First-principles data

* hydroxylated α-Al2O3(0001) surface with 5.1 nm⁻² terminal and 5.1 nm⁻² bridging OH, reaction O-H* + ZrCl4 → O-ZrCl3* + HCl (first ligand exchange), 1.37 nm² cell: rev-vdW-DF2//r²SCAN+rVV10 (remark: r2SCAN+rVV10 missed its lab check on barriers; other bonds change too) activation barrier (from the adsorbed state) 1.10 eV, overall barrier (largest rise from any state to a later one, desorption included) 1.19 eV
* Σ7 (0001) twist grain boundary in hcp Ti: RPBE (remark: not checked against measurements) work of separation 3.24 J/m²
* Ca_ad on free-standing ML 2H-WS2: r²SCAN+rVV10 + SOC (remark: such values missed their lab check) transition level above valence band (+2/+1) 0.20 eV, transition level below conduction band (+2/+1) 1.51 eV, transition level relative to the vacuum level (+2/+1) -5.52 eV
* regular-density glassy SiO2 (structure created by bond switching), reaction Si-O + HBr → Si-Br + H-O of one molecule with one Si-O bond, at one 1.63 Å bond picked for a low product, with the attacked Si bonded to 4 O, and the leaving O to 2 Si at an angle of 133° to the bond: r²SCAN on r²SCAN+rVV10 geometries (remark: barely checked against measurements; the glass is a bond-switching model; probably about 0.2 eV too low, to judge by coupled cluster on molecules) transition-state energy (relative to the free gas and the empty glass) 0.92 eV, activation barrier (from the molecule's lowest state beside the bond) 1.10 eV
* a-In-Zn-O (cation ratio In:Zn = 1:3), Zn atom (bonded to 4 O; 3.99 Å from the defect) (the higher in coupling of 2 such) at an O vacancy with one H 3.0 Å away (charge -1; as H on metal; the missing O was bonded to 1 In and 3 Zn; the metals nearest to the vacant site are Zn at 1.4 Å, Zn at 1.5 Å, In at 2.1 Å, Zn at 2.5 Å and Zn at 3.2 Å): r²SCAN (remark: such values missed their lab check; a learned potential made the glass; it may ionize in a larger cell; metals trap two of the electrons, and in HSE06 such forms are almost never as stable as charge +1) quadrupole coupling C_Q of ⁶⁷Zn 28.7 MHz, field-gradient asymmetry η 0.59
* anatase titanium dioxide (space group I41/amd), Sc_Ti center, net spin 0 μB at charge +1 and 1 μB at charge 0: HSE (remark: the same atoms are lower as another defect; the spin is unsure; may be a broken-symmetry spin state; such values missed their lab check) effective phonon energy (charge +1, along the +1/0 configuration coordinate) 38 meV, relaxation energy (charge 0, from the geometry of charge +1) 1.47 eV, Huang Rhys factor (charge 0, from the geometry of charge +1) 31, effective phonon energy (charge 0, along the +1/0 configuration coordinate) 43 meV, emission width at 0 K (electron capture at charge +1) 0.63 eV
* clean W(110) surface, C atom (in C4H10O2P; bonded to 2 H and 2 C; one of 2 alike) of reacted BuPO3H2 (split into C4H10O2P (on W) and OH (on W)), coverage 0.67 per nm²: RPBE ΔSCF on r²SCAN+rVV10 geometries (remark: not checked against measurements; other products may be lower) core-level C 1s binding-energy shift (relative to C bonded to 2 H and 2 C in gaseous BuPO3H2, a mean over 2 such atoms, after adding the adsorbate-free surface's work function) -1.43 eV
* wurtzite gallium nitride, Fe_Ga-In_Ga, charge 0, spin 5/2, about Cs symmetry, nucleus: In with 4 N at 2.10 to 2.11 Å, part of the defect, 3.21 Å from the atom with the most spin: PBEsol on HSE06 geometries (remark: the isotropic part lacks core polarization) isotropic ¹¹⁵In hyperfine coupling a 13.8 MHz, axial ¹¹⁵In hyperfine coupling b (A∥ = a + 2b) 2.11 MHz
* zinc-blende boron nitride, S_N-Si_B, charge 0, atom: Si with 3 N at 1.64 to 1.74 Å, 1 B at 1.92 Å and 1 S at 2.12 Å, part of the defect: PBEsol ΔSCF on r²SCAN geometries (remark: such values missed their lab check; the frozen core may make Si's shifts 10 to 20% too large) core-level Si 2p binding-energy shift (relative to Si on B's site at charge +1) -2.73 eV
* 4H-silicon carbide, Al_Si-Mg_Si, 4H polytype, charge 0, spin 3/2, on the hexagonal site of Si and the quasi-cubic site of Si, about Cs symmetry: HSE (remark: such values missed their lab check; not corrected for spin contamination; values under 150 MHz may be the supercell's) zero-field splitting D (spin-spin part only) 160 MHz, size of the zero-field splitting E (spin-spin part only) 2 MHz
* H-terminated Ge(001)-(2×1) except at the reaction site, reaction NH3(g) → NH2* + H* (dissociative adsorption; NH2 goes to the Ge atom and H to the Sn atom) at the two atoms of one dimer (bare Ge and bare Sn), 2.56 nm² cell: HSE06-D3(BJ)//r²SCAN+rVV10 with a ωB97M-V cluster correction (remark: r2SCAN+rVV10 missed its lab check on barriers) activation barrier (from the adsorbed state) 1.81 eV, transition-state energy (relative to the separated reactants) 0.63 eV, reverse barrier 1.47 eV
* bare β-Mo2N-type tetragonal W2N(001), ordered monolayer of the carboxylic acid C19H38O2 (R-COOH → RCOO* + ½ H2, R = octadecyl), 5.46 molecules per nm², 1 per cell: rev-vdW-DF2 (remark: not checked against measurements; the uncoated surface has a lower, rebuilt form) reaction energy per molecule (from the uncoated surface and the gas, negative if favourable) -4.24 eV, reaction energy per area (from the uncoated surface and the gas, negative if favourable) -23.1 eV/nm²
* polar orthorhombic (Pca21) ZrO2 with Ho on 6.25% of the cation sites and compensating vacancies on 1.56% of the O sites, stress-free, one quasi-random Zr30Ho2O63 cell, lowest unconstrained path found for polarization reversal in 32 formula units: HSE06 on r²SCAN+rVV10 geometries (remark: 4f levels left out) theoretical band gap (at the transition state) 5.23 eV
* hydroxylated monoclinic ZrO2(001) surface (7.5 bridging OH/nm²), C atom (in C12H29N3Ta; bonded to 3 H and C; one of 7 alike) of the adsorbed product of the step O-H* + Ta(NtBu)(NEt2)3 → O-Ta(NtBu)(NEt2)2* + HNEt2, coverage 0.93 per nm²: r²SCAN+rVV10 (remark: the product may have lower forms) bond length C-H 1.09 Å, bond length C-C 1.53 Å, height above the adsorbate-free surface's top heavy atom 3.2 Å
* amorphous Ga-Zn oxide (Ga:Zn = 1:1), O atom (bonded to 4 Zn; 3.97 Å from the defect) at interstitial H (charge -1; as H on metal; nearest metals Zn at 1.7 Å, Zn at 1.8 Å, Ga at 3.0 Å, Ga at 3.1 Å and Ga at 3.1 Å): LAK on r²SCAN geometries (remark: such values missed their lab check; a learned potential made the glass; usually not the lowest form at this charge) quadrupole coupling C_Q of ¹⁷O -2.36 MHz
* Mo (bcc) sigma-5 (310)[001] symmetric tilt boundary containing As, one solute atom per 0.78 nm²: r²SCAN (remark: only its sign was checked against measurements) Rice-Wang change in the work of separation per solute atom (negative if embrittling) (solute at its most stable site on either fracture surface) -2.37 eV, change in the work of separation per area (solute at its most stable site on either fracture surface) -0.48 J/m²
* the reaction Ru(PhEt)(chd)* → Ru(chd)* + PhEt* on Ru(0001) precovered with 7.5 CO per nm², 1.59 nm² cell, PhEt: ethylbenzene, chd: 1,3-cyclohexadiene: RPBE//rev-vdW-DF2 (remark: any barrier to entering the layer is left out; DFT didn't follow the whole path; the saddle is mainly another motion than the bond's breaking) energy of the transition state relative to the gas-phase reactant 3.38 eV
* amorphous HfO2 with one added Mn atom, charge +4, Fermi level at mid-gap, mean over cells' lowest sites: PBEsol on r²SCAN geometries (remark: not checked against measurements; a learned potential made the glass; the glass settled further in some cells) solution energy (against bulk Mn) 1.67 eV, solution energy (against a free Mn atom) -2.88 eV
* V2N (divanadium nitride) (space group P-31m), vacancy-mediated migration of Cd, on V's site, paired with a vacancy of V, rich limits set by the pure elements or spontaneous vacancies, ignoring other compounds: PBEsol on r²SCAN geometries (remark: the same calculation in r2SCAN missed its lab check; diffusion in real samples may be far faster) activation energy of diffusion with equilibrium vacancies (V-rich) 5.39 eV, activation energy of diffusion with equilibrium vacancies (N-rich) 3.70 eV
* N,N-dimethylsilylamine adsorbed on clean Ni(100), coverage 1.04 per nm², reacted: split into SiC2H6N (on Ni) and 3 × H (on Ni), 3 Si-H bonds opened: r²SCAN+rVV10 nonlocal dispersion term of the adsorption energy -0.46 eV
* reaction AlH3(N(CH3)3)* → AlH2(N(CH3)3)* + H* on Al-terminated Al3Ti(110) precovered with 17.1 Al per nm², 1.4 nm² cell: harmonic transition-state theory on r²SCAN+rVV10//rev-vdW-DF2 (remark: the same calculation in rev-vdW-DF2 missed its lab check on clean surfaces' barriers; the saddle has no imaginary mode on a rigid slab; may be too fast, as any rise to the separated fragments isn't counted) log10 of the forward rate constant in s⁻¹ (200 °C) 10.0, log10 of the forward rate constant in s⁻¹ (300 °C) 10.6, log10 of the forward rate constant in s⁻¹ (400 °C) 11.0, log10 of the reaction probability per collision from the gas (300 °C) 0.0
* a-Ga-Zn-O (cation ratio Ga:Zn = 1:2), O atom (bonded to 3 Zn; 3.53 Å from the defect) at an O vacancy (charge +2; the missing O was bonded to 1 Ga and 3 Zn; nearest metals Zn at 2.3 Å, Zn at 2.8 Å, Zn at 3.3 Å, Zn at 3.3 Å and Zn at 3.6 Å): r²SCAN (remark: such values missed their lab check; a learned potential made the glass; includes a lasting rearrangement of the glass) quadrupole coupling C_Q of ¹⁷O 5.72 MHz, field-gradient asymmetry η 0.48
* a regular Si-Si bond with added 2 H near the interface of SiO2 on Si0.75Ge0.25(001) strained to Si, 1.6 Å into the Si0.75Ge0.25 from interface 1: HSE (remark: one site in one model; the defect moves or rebonds away from this site; not checked against measurements) binding energy (positive if bound) relative to 2 free H atoms (charge +2 before and after) 4.26 eV
* Zn2SnO4 (P4122) containing 7.7×10²⁰ cm⁻³ substitutional Ta on Sn sites (6.25% site fraction), periodic array of neutral dopants, at the undoped r2SCAN lattice, no spin-orbit coupling: TASK on r²SCAN geometries (remark: not checked against measurements) Fermi level above the conduction band edge 0.863 eV
* a-InGaZnO4 terminated by OH at an areal density of 6.9 nm⁻², band of the antisymmetric C-H stretch of CH3 bonded to Si (the lower in wavenumber of 2 such; one mode per cell) at the reacting site after the step O-H* + O-SiMe2(NMe2)* → (O)2SiMe2* + HNMe2 (earlier: SiMe2(NMe2)2 binds at O-H and loses NMe2 as HNMe2), 1.2 nm² cell: r²SCAN+rVV10 (remark: one small patch, and a learned potential made the glass; the product may have lower forms) mean length of the stretching bonds 1.098 Å, Cartesian force constant between the bond's two atoms (along the bond) 29.2 eV/Å²
* single Cr adatom at an A step (with a square microfacet) of Pt(111): transition-state theory on r²SCAN+rVV10 with PBEsol's prefactor (remark: this method missed its lab check on barriers; the slab's magnetism may be an artefact) rate per path of hopping on the terrace (25 °C) 9e+09 s⁻¹, rate per path of hopping on the terrace (100 °C) 2.8e+10 s⁻¹, rate per path of hopping on the terrace (250 °C) 1e+11 s⁻¹
* gaseous TeCl(NiPr2)⁺, doublet, cation of: chloro(diisopropylamido)tellurium: ωB97X-D3(BJ) (remark: the ion is at best metastable) zero-point energy 5.379 eV
* ordered Mg0.25Zn0.75Se (space group P-43m), C_Zn center, an ordered alloy: G0W0@r²SCAN + r²SCAN relaxation energies (remark: the host's gap may be too narrow; not converged with the cell's size; not checked against measurements) transition level above valence band (+2/+1) 1.24 eV, transition level above valence band (+1/0) 1.64 eV, transition level above valence band (0/-1) 2.29 eV
* a single Al adatom on Ir(100): transition-state theory on r²SCAN+rVV10 (remark: this method missed its lab check on barriers; the prefactor is assumed, and may be tenfold off) rate per path of exchange with a surface atom (25 °C) 6.1e-14 s⁻¹, rate per path of exchange with a surface atom (100 °C) 1.1e-08 s⁻¹, rate per path of exchange with a surface atom (250 °C) 0.011 s⁻¹, rate per path of exchange with a surface atom (400 °C) 22 s⁻¹
* amorphous Si2N2O surface with NH2, OH and NH densities of 1.7, 3.4 and 3.4 nm⁻², respectively, In atom (bonded to 3 C, and to O of the surface) of intact adsorbed InMe3, coverage 0.85 per nm²: HSE06 ΔSCF on r²SCAN+rVV10 geometries (remark: its lab check passed, but had no case like this; one small patch, and a learned potential made the glass; the surface is metastable, as it has a lower form; its calibration, in a metal, may not carry over) core-level In 3d5/2 binding energy (from the vacuum level of the adsorbate-free surface, calibrated to one measured line) 448.85 eV
* the aqueous cleavage of the Si-N bond of Si(OH)3-NH2 (a cluster model of silicon nitride) by water (helped by HF), 3 further explicit waters, etchant at 1 mol/L, an alternative to the lowest path found, associative path: DLPNO-CCSD(T)/CBS//B3LYP-D4 plus ωB97M-V/SMD solvation (remark: this method missed its lab check; ωB97M-V's Si-N barriers are far below those from measured etch rates) Gibbs energy barrier at 25 °C (largest rise from the reactants or any minimum reached first) 21.1 kJ/mol
* zinc-blende GaAs (space group F-43m), Zr on Ga's site, net spin 0 μB at charge +1 and 1 μB at charge 0: HISS mass-weighted displacement ΔQ between the charge states (+1/0) 1.35 amu^½ Å, largest displacement of an atom between the charge states (+1/0) 0.04 Å